Compound  Case  Theory  Remark  Result
clean (100)-oriented TiN surface  reaction MoCp2H2 → MoH2(C5H5)* + C5H5* (MoCp2H2 = bis(cyclopentadienyl)dihydridomolybdenum) at a full inhibitor layer of acetylacetone (enol) (bound by Hacac → C5H7O2* + ½ H2; 3.4 per nm²), less one molecule per cell,, in-plane cell area 1.78 nm², pressure of the gas 10 Pa  transition-state theory on rev-vdW-DF2//r2SCAN+rVV10  not checked against measurements; a structure isn't fully relaxed; from a constrained structure, not a true saddle; its electronic state is in doubt; with estimated vibrations  Arrhenius parameter Ea for the rate constant from the adsorbed state at 250 °C 3.83 eV; lg(k/s⁻¹) for the reaction starting from the adsorbed state, 250 °C -24.6; log10 of the reaction probability per surface collision at 250 °C -38.5
non-crystalline Si3N4 with 4.3 surface NH2 and 4.3 surface NH per square nanometer  reaction Mo(cht)(CO)3 → Mo(cht)(CO)2* + CO (Mo(cht)(CO)3 = tricarbonyl(cycloheptatriene)molybdenum), in-plane cell area 1.16 nm², pressure of the gas 10 Pa  transition-state theory on r2SCAN+rVV10  this method missed its lab check on sticking probabilities; its edge-sharing tetrahedra may be unusually reactive; one patch of a glass that a learned potential made; the slab has a lower form  Arrhenius parameter Ea for the rate constant from the adsorbed state at 250 °C 1.48 eV; log10 of the prefactor of the reaction from the adsorbed state in s⁻¹ at 250 °C 12.2; lg(k/s⁻¹) for the reaction starting from the adsorbed state, 250 °C -2.0; log10(k_−1/s⁻¹) for the reverse step at 250 °C 5.5; log10 of the reaction probability per surface collision at 250 °C -12.0
clean tungsten (110) surface  reaction C6H9* + H2 → hexyne + H* at a full inhibitor layer of 3-hexyne (bound by hexyne → C6H9* + ½ H2; 3.4 per nm²), in-plane cell area 1.48 nm², pressure of the gas 10 Pa  transition-state theory on rev-vdW-DF2//r2SCAN+rVV10  r2SCAN+rVV10 missed its lab check on layers' densities and losses; a barrierless path may exist; a higher saddle may lie on the way; the saddle may be that of another motion  Arrhenius parameter Ea for the rate constant from the adsorbed state at 250 °C 0.85 eV; lg(k/s⁻¹) for the reaction starting from the adsorbed state, 250 °C 4.9; log10(k_−1/s⁻¹) for the reverse step at 250 °C -0.6; log10 of the reaction probability per surface collision at 250 °C -22.0
clean ruthenium (0001) surface  reaction Ru(dmbd)(CO)3 → Ru(dmbd)(CO)2* + CO* (Ru(dmbd)(CO)3 = tricarbonyl(2,3-dimethylbutadiene)ruthenium) at a full inhibitor layer of (dimethylamino)trimethylsilane (bound by SiMe3(NMe2) → SiC5H14N* + ½ H2; 1.9 per nm²), less one molecule per cell,, in-plane cell area 1.57 nm², pressure of the gas 10 Pa  transition-state theory on rev-vdW-DF2//r2SCAN+rVV10  not checked against measurements; from a constrained structure, not a true saddle; with estimated vibrations  Arrhenius parameter Ea for the rate constant from the adsorbed state at 250 °C 0.16 eV; lg(k/s⁻¹) for the reaction starting from the adsorbed state, 250 °C 11.6; log10(k_−1/s⁻¹) for the reverse step at 250 °C 8.5; log10(forward TOF / s⁻¹) at 250 °C, without the back reaction 4.1
amorphous Al2O3 surface bearing 7.2 OH groups per nm²  reaction O-H* + HBpin → O-B(pin)* + H2 (HBpin = pinacolborane), in-plane cell area 1.11 nm², pressure of the gas 10 Pa  transition-state theory on rev-vdW-DF2//r2SCAN+rVV10  this method missed its lab check on sticking probabilities; a higher saddle may lie on the way; includes a surface proton's move; one patch of a glass that a learned potential made; other bonds change too; the slab has a lower form  Arrhenius parameter Ea for the rate constant from the adsorbed state at 250 °C 0.64 eV; lg(k/s⁻¹) for the reaction starting from the adsorbed state, 250 °C 6.5
clean copper (111) surface  reaction Ru(EtCp)2 → C14H17Ru* + H* (by C-H scission; Ru(EtCp)2 = bis(ethylcyclopentadienyl)ruthenium) at a full inhibitor layer of pyridine (bound by pyridine → C5H4N* + ½ H2; 4.7 per nm²), in-plane cell area 1.48 nm², pressure of the gas 10 Pa  transition-state theory on rev-vdW-DF2//r2SCAN+rVV10  not checked against measurements; the inhibitors move aside, over an unknown barrier; with estimated vibrations  Arrhenius parameter Ea for the rate constant from the adsorbed state at 250 °C 2.51 eV; lg(k/s⁻¹) for the reaction starting from the adsorbed state, 250 °C -10.3; log10(k_−1/s⁻¹) for the reverse step at 250 °C 9.4; log10 of the reaction probability per surface collision at 250 °C -24.5
dried amorphous SiO2, with strained, exposed Si and 1.4 free OH per nm²  reaction MoCl5 → MoCl4* + Cl* at a full inhibitor layer of butanethiol (bound by BuSH → C4H9S* + H*; 0.7 per nm²), 1.45 nm² cell, gas at 10 Pa  transition-state theory on r2SCAN+rVV10  not checked against measurements; one patch of a glass that a learned potential made; the slab has a lower form; with estimated vibrations  Arrhenius parameter Ea for the rate constant from the adsorbed state at 400 °C 1.01 eV; log10 of the prefactor of the reaction from the adsorbed state in s⁻¹ at 400 °C 13.2; lg(k/s⁻¹) for the reaction starting from the adsorbed state, 400 °C 5.7; log10(k_−1/s⁻¹) for the reverse step at 400 °C 2.3; log10(forward TOF / s⁻¹) at 400 °C, without the back reaction -2.2
clean molybdenum (110) surface  reaction SiH2(NEt2)2 → SiH(NEt2)2* + H* (SiH2(NEt2)2 = bis(diethylamino)silane) at a full inhibitor layer of aniline (bound by aniline → C6H6N* + ½ H2; 2.6 per nm²), less one molecule per cell,, in-plane cell area 1.54 nm², pressure of the gas 10 Pa  transition-state theory on rev-vdW-DF2//r2SCAN+rVV10  not checked against measurements; with estimated vibrations  Arrhenius parameter Ea for the rate constant from the adsorbed state at 250 °C 0.21 eV; lg(k/s⁻¹) for the reaction starting from the adsorbed state, 250 °C 11.0; log10(k_−1/s⁻¹) for the reverse step at 250 °C 10.2; log10 of the reaction probability per surface collision at 250 °C 0.0
Si0.5Ge0.5(100)-(2×1), with one H on each dimer atom  reaction SiH3Me → SiH2Me* + H* (opening one of the surface's Si-Ge bonds; SiH3Me = methylsilane), 1.22 nm² cell, gas at 10 Pa  transition-state theory on rev-vdW-DF2//r2SCAN+rVV10  this method missed its lab check on sticking probabilities; one random arrangement of the alloy; with estimated vibrations  Arrhenius parameter Ea for the rate constant from the adsorbed state at 250 °C 1.80 eV; lg(k/s⁻¹) for the reaction starting from the adsorbed state, 250 °C -4.4; log10(k_−1/s⁻¹) for the reverse step at 250 °C -4.7; log10 of the reaction probability per surface collision at 250 °C -17.9
amorphous WO3 with 4.1 OH per nm² (a model of tungsten's native oxide)  reaction O-H* + HfCl4 → O-HfCl3* + HCl at a full inhibitor layer of (dimethylamino)trimethylsilane (bound by SiMe3(NMe2) + H* → SiC3H9* + C2H7N; 2.7 per nm²), 1.46 nm² cell, gas at 10 Pa  transition-state theory on rev-vdW-DF2//r2SCAN+rVV10  not checked against measurements; from a constrained structure, not a true saddle; one patch of a glass that a learned potential made; the true top may be higher; with estimated vibrations  Arrhenius parameter Ea for the rate constant from the adsorbed state at 250 °C 1.79 eV; lg(k/s⁻¹) for the reaction starting from the adsorbed state, 250 °C -5.5; log10 of the reaction probability per surface collision at 250 °C -19.7
amorphous InGaZnO4 surface bearing 6.9 OH groups per nm²  reaction [C6H6N]* + HfCl4 → Cl* + [C6H6N]HfCl3 at a full inhibitor layer of aniline (bound by aniline + OH* → C6H6N* + H2O; 4.3 per nm²), in-plane cell area 1.16 nm², pressure of the gas 10 Pa  transition-state theory on r2SCAN+rVV10  not checked against measurements; one patch of a glass that a learned potential made; the slab has a lower form; with estimated vibrations  Arrhenius parameter Ea for the rate constant from the adsorbed state at 250 °C 1.18 eV; log10 of the prefactor of the reaction from the adsorbed state in s⁻¹ at 250 °C 11.5; lg(k/s⁻¹) for the reaction starting from the adsorbed state, 250 °C 0.1; log10(k_−1/s⁻¹) for the reverse step at 250 °C 9.5; log10 of the reaction probability per surface collision at 250 °C -12.0
hydroxylated monoclinic ZrO2 (-111) surface with a bridging OH density of 4.5 nm⁻²  reaction C3H9OSi* + H2 → C3H10OSi + H* at a full inhibitor layer of (dimethylamino)trimethylsilane (bound by SiMe3(NMe2) + H* → SiC3H9* + C2H7N; 3.0 per nm²), in-plane cell area 1.33 nm², pressure of the gas 10 Pa  transition-state theory on HSE06-D3(BJ)//r2SCAN+rVV10  r2SCAN+rVV10 missed its lab check on layers' densities and losses; a higher saddle may lie on the way; a lower path may exist  Arrhenius parameter Ea for the rate constant from the adsorbed state at 250 °C 1.12 eV; lg(k/s⁻¹) for the reaction starting from the adsorbed state, 250 °C -2.1; log10(k_−1/s⁻¹) for the reverse step at 250 °C 11.4; log10 of the reaction probability per surface collision at 250 °C -17.8
amorphous HfO2 with 6.7 OH per nm²  reaction O-H* + Hf(NMe2)4 → O-Hf(NMe2)3* + HNMe2 (Hf(NMe2)4 = tetrakis(dimethylamido)hafnium) at a full inhibitor layer of acetylacetone (enol) (bound by Hacac + OH* → C5H7O2* + H2O; 3.3 per nm²), less one molecule per cell,, 1.19 nm² cell, gas at 10 Pa  transition-state theory on optB88-vdW//r2SCAN+rVV10  not checked against measurements; a surface atom is drawn up, over an unknown barrier; an unconfirmed saddle; one patch of a glass that a learned potential made; with estimated vibrations  Arrhenius parameter Ea for the rate constant from the adsorbed state at 250 °C 1.32 eV; lg(k/s⁻¹) for the reaction starting from the adsorbed state, 250 °C -3.9; log10(k_−1/s⁻¹) for the reverse step at 250 °C 5.2; log10 of the reaction probability per surface collision at 250 °C -14.5
amorphous Ta2O5 with 4.7 OH per nm²  reaction O-H* + Ru(tmm)(CO)3 → O-Ru(CO)3(tmm·H)* (Ru(tmm)(CO)3 = tricarbonyl(trimethylenemethane)ruthenium) at a full inhibitor layer of aniline (bound by aniline + OH* → C6H6N* + H2O; 3.9 per nm²), less one molecule per cell,, 1.27 nm² cell, gas at 10 Pa  transition-state theory on rev-vdW-DF2//r2SCAN+rVV10  not checked against measurements; one patch of a glass that a learned potential made; the slab has a lower form; with estimated vibrations  Arrhenius parameter Ea for the rate constant from the adsorbed state at 250 °C 1.10 eV; lg(k/s⁻¹) for the reaction starting from the adsorbed state, 250 °C 1.7; log10(k_−1/s⁻¹) for the reverse step at 250 °C 4.1; log10(forward TOF / s⁻¹) at 250 °C, without the back reaction -8.0